First-principles data

Formula & Case & Method & Remark & Result \\
\hline
(110) surface of ZnF$_{2}$ & reaction Zn* + 2 F* + en(g) → Zn vacancy + ZnF2(en)(g) (en = ethylenediamine) at a top Zn atom (originally bonded to 5 F), simulation cell with a 1.65 nm² cross-section parallel to the surface & HSE06-D3(BJ)//r²SCAN+rVV10 & not checked against measurements & total reaction energy per atom removed 1.99 eV \\
elementary step HCO* → CH* + O* on the Si-terminated (210) surface of HfSi (cell with b < c < a) & - & rev-vdW-DF2 & - & C-O bond length in the transition state (breaking bond) 1.83 angstrom; ν‡ (magnitude of the imaginary frequency, fixed slab) 577 1/cm; q$_{Bader}$(ads) at the TS -2.07 e; zero-point energy correction to the forward activation energy -0.04 eV \\
cluster of 2 Nb atoms on the clean rutile TiO$_{2}$(110) surface & lowest-lying isomer found, unreacted with the support & PBEsol & the same calculation in r2SCAN+rVV10 missed its lab check; rests on an intact structure that is metastable against reacting with the surface; its magnetic state differs between methods; depends on the slab's thickness & energy per atom relative to the bulk metal 1.75 eV \\
intermediate in the aqueous cleavage of the Si-H bond of Si-H on the dimer of a nine-atom cage cut from Si(100) and capped with H (a cluster model of silicon) by F⁻ with NH4⁺ & 3 further explicit waters, etchant at 1 mol/L, its parts already together, associative path; at this point: adduct & B3LYP-D4/C-PCM & - & Si(central)–H(leaving) bond length 1.491 angstrom; Si-F bond length (entering group) 1.978 angstrom; angle between the newly formed bond and the leaving-group bond 85 deg \\
bare GaN(10$\bar{1}$0) surface & surface Ga atom (bonded to 3 N, and to C of the adsorbate; 0.1 Å above the adsorbate-free surface's top heavy atom; one of 2 alike) beside reacted GaMe3 (split into CH3Ga (on Ga and N) and 2 × CH3 (on Ga)), surface concentration Γ = 1.01 nm⁻² & PBEsol ΔSCF on r²SCAN+rVV10 geometries & its lab check passed, but had no case like this; its calibration, in a metal, may not carry over; other products may be lower & Ga 2p3/2 core-level binding energy (CLBE, from the surface's pre-adsorption vacuum level, aligned to one measured peak) 1121.46 eV \\
pristine ($\bar{1}$11) facet of m-ZrO$_{2}$ & surface Zr atom (bonded to 5 O, and to O of the adsorbate; 1.0 Å below the adsorbate-free surface's top heavy atom) beside reacted tBuOH (split into C4H9O (on Zr) and H (on O)), surface concentration Γ = 0.75 nm⁻² & PBEsol ΔSCF on r²SCAN+rVV10 geometries & its lab check passed, but had no case like this; other products may be lower; less sure for a transition metal in a compound & Zr 3d5/2 CLS relative to the substrate component -0.14 eV \\
amorphous InGaZnO$_{4}$ with a low mass density of 5.53 g cm⁻³ & O atom (neighbours Zn at 1.94 Å (which has 4 O), Zn at 1.97 Å (2 O), Ga at 1.97 Å (4 O), In at 2.15 Å (5 O); 3.28 Å from the defect) at an O vacancy holding one H (charge 0; as H on metal; the missing O was bonded to 1 In and 2 Zn; nearest metals Zn at 1.5 Å, Zn at 2.2 Å, In at 2.3 Å, Ga at 3.0 Å and Zn at 3.4 Å) & r2SCAN & a learned potential made the glass; it may ionize in a larger cell; this form is never the stable one in HSE06 & s-orbital spin population in the atom's PAW sphere 0.004 electrons; atomic p spin population (PAW sphere) 0.033 electrons \\
gas-phase ligand exchange between SnH$_{3}$(CH$_{3}$) and BH$_{3}$ to form SnH$_{4}$ and BH$_{2}$CH$_{3}$ & - & r²SCAN-D4//ωB97X-D3(BJ) & not checked against measurements & enthalpy of activation at 298 K (singlet pathway, from separated reactants) 24.3 kJ mol⁻¹ \\
the reaction Ir(acac)3(g) + 5/4 CH3OH(g) → Ir(s) + 4 CH3CHO(g) + 5/2 C2H4(g) + 13/4 CO(g) & acac: acetylacetonate & r²SCAN+rVV10//rev-vdW-DF2 & this method missed its lab check, putting depositions too far uphill & electronic energy of reaction 7.08 eV; ΔG at 200 °C with each gas at 1 bar 0.25 eV; ΔG at 300 °C with each gas at 1 bar -1.01 eV; ΔG at 400 °C with each gas at 1 bar -2.27 eV \\
the reaction RhCl(PF3)2* → RhCl(PF3)* + PF3* on Rh(211) precovered with 7.9 NH per nm² & 1.78 nm² cell & harmonic transition-state theory on RPBE//rev-vdW-DF2 & an adsorbed state may be short-lived; it may split as it lands; the saddle has no imaginary mode on a rigid slab; may be too fast, as any rise to the separated fragments isn't counted & 200 °C forward rate constant, log10(k/s⁻¹) -0.1; 300 °C forward rate constant, log10(k/s⁻¹) 1.9; 400 °C forward rate constant, log10(k/s⁻¹) 3.3 \\
single Al adatom at an A-type step on Al(111) with W in every other edge site & - & PBEsol & the adatom is metastable, as it's lower once it enters or rearranges the surface; probably depends on the cell's size; the added element's arrangement is assumed & energy change for attachment to the step from the lower terrace, relative to the terrace site -1.246 eV \\
SiO$_{2}$(101) (α-cristobalite, 4.9 single silanols/nm²) & band of the O-H stretch of hydrogen-bonded OH bonded to Hf and Si (one mode per cell) at the reacting site after the step O-HfCl3* + H2O2 → O-HfCl2(OOH)* + HCl (earlier: HfCl4 binds at O-H and loses Cl as HCl), cell covering 1.6 square nanometres & HSE06-D3(BJ) & the product may have lower forms & mean internuclear distance r of the bonds taking part in the stretch 0.972 angstrom \\